Computed values

crystal & symmetry & system & theory & remark & result \\
\hline
CuF3 & C2/m & sheet, 1 layer & rVV10 & - & net magnetic moment 0.50 μB/atom \\
hexagonal Rh2Al5 & No. 194 & Sn incorporated on the Al sublattice (next to 8 Al and 4 Rh), 1 out of 20 & r²SCAN+D3(BJ)-ATM+SOC & doubtful: it includes the strain energy of another functional's geometry & substitution energy 1.43 eV \\
TaNiCu & P-6m2 & (11-20) surface, 8.3 Å film & EAM (force field) & - & surface energy 1.78 J/m2 \\
Cu2Al3 & P-3m1 & Zr substituting for Al (6-fold site), 1 in 27 & r2SCAN & - & density of states within about 0.4 eV of the Fermi level 0.296 states/eV per atom \\
monoclinic Sr2Pd3Au3Ga2 & No. 12 & - & r2SCAN & doubtful: two programs disagree under PBEsol & refractive index at 589 nm 1.925; refractive index at 193 nm 1.200 \\
trigonal ordered Mg0.5Zn0.5RhGa & No. 164 & neutral Zn-on-Mg antisite defect, cell size N_atoms = 36 & HLE17 & - & density of states within about 0.4 eV of the Fermi level 0.420 states/eV per atom \\
Ta11W & Cmmm & (010) surface, 13.9 Å film & r2SCAN & - & mean distance to the nearest neighbour 2.782 Å; distance between the film's outermost nuclei 11.54 Å; shortest distance between two atoms 2.728 Å \\
FrLuSe2 & - & (11-20) surface slab, ~8 Å thick, indexed on the ordered crystal's axes, outermost Fr replaced by Rb & BEEF-vdW & - & electron affinity 2.74 eV \\